{"formula": "SiC", "sg": "P3m1", "xc": "DFT-HSE06", "calculated minimum vertical gap between the valence and conduction bands [eV]": 2.77, "theoretical density [g/cc]": 3.21, "ΔE vs. competing phases [meV/atom]": 64, "experiment": "SiC (cubic, F-43m): smallest direct gap = 6.0 eV (300 K); SiC (α (6H), P63mc): density = 3.2 g/cm³"}